DFT results

[rVV10] trigonal TaMo3Se7Te in P3m1, at 1.5 GPa: lowest optical phonon frequency at Γ (imaginary shown as negative) = 17.46 cm^-1